{"compound": "Al₂Ta₃C(001) surface", "space_group": "#213", "system": "5.3 Å slab", "method": "r2SCAN", "calculated band gap [eV]": 0.00}